{"formula": "TlSe-type In0.5Ga0.5Te", "case": "substitutional palladium impurity at the indium site, Pd doping level: 6.25%", "xc": "r²SCAN", "computed energy gap between occupied and unoccupied states [eV]": 0.000}
{"formula": "AuZn5(010) surface", "sg": "P21/m, monoclinic", "case": "film thickness 16.0 Å", "xc": "r²SCAN", "electron work function [eV]": 4.18}
{"formula": "ZrCo2P2", "sg": "P-3m1", "case": "(11-20) surface, 3.6 Å film", "xc": "MS-PBEl", "electron work function [eV]": 4.20}
{"formula": "SrLa2", "sg": "I4/mmm, tetragonal", "xc": "AM05", "elastic stiffness constant C13 [GPa]": 17.79, "elastic stiffness constant C33 [GPa]": 39.08, "elastic stiffness constant C44 [GPa]": 18.11, "Poisson's ratio (Voigt–Reuss–Hill average)": 0.267, "longitudinal sound speed in the polycrystalline material [km s⁻¹]": 2.776, "shear sound speed (polycrystalline) [km s⁻¹]": 1.565}
{"formula": "Pt3TeS4Se", "case": "neutral antisite selenium on the sulfur sublattice (site 2 of 2) in a sheet, 36 atoms/cell", "xc": "r²SCAN", "remark": "doubtful", "EA [eV]": 3.96}
{"formula": "YPd9In2", "sg": "P4/mmm, tetragonal", "case": "neutral interstitial nitrogen atom, 24-site supercell, all Δμ = 0 relative to the elemental phases", "xc": "HSE", "remark": "doubtful: it includes the strain energy of another functional's geometry", "formation energy E_f [eV]": 1.75}
{"formula": "SrHfO3", "sg": "Cmcm", "case": "Na substituting for Sr (8-fold site), 1 in 8", "xc": "HSE", "energy of substitution [eV]": 5.68}
{"formula": "TiMn2Al", "sg": "Fm-3m, cubic", "case": "substitutional indium impurity at the aluminum site, 1-in-8 replacement", "xc": "PBEsol+DMFT", "largest long-lived d-shell local moment in the paramagnetic state [μ_B]": 1.521, "instantaneous d-shell moment (maximum over sites) [μ_B]": 2.409}
{"formula": "KLiS", "sg": "P63/mmc, hexagonal", "case": "substitutional chlorine impurity at the sulfur site, 1-in-8 replacement", "xc": "GGA-PBEsol", "remark": "doubtful", "total magnetic moment per cell [μ_B]": 0.110, "maximum site-projected spin moment [μ_B]": 0.004}
{"formula": "TiV2Mn", "sg": "Immm, orthorhombic", "xc": "HSE", "computed E_gap [eV]": 0.00}
{"formula": "WNi3", "sg": "P63/mmc, hexagonal", "xc": "PBEsol+DMFT", "largest long-lived d-shell local moment in the paramagnetic state [μ_B]": 0.065, "instantaneous d-shell moment (maximum over sites) [μ_B]": 1.056, "quasiparticle mass enhancement": 1.197}
{"formula": "CaMg2Hg3O6", "sg": "C2/m, monoclinic", "xc": "revPBE0", "shear modulus (VRH average) [GPa]": 27.40, "E_Hill [GPa]": 74.19, "maximum zone-centre vibrational frequency of the computational cell [cm^-1]": 680.8, "ΔH_mix relative to MgHgO2 (R-3m) and CaHgO2 (R-3m) [meV/atom]": 17.00, "Poisson's ratio (Voigt–Reuss–Hill average)": 0.354, "longitudinal sound speed in the polycrystalline material [km s⁻¹]": 4.085}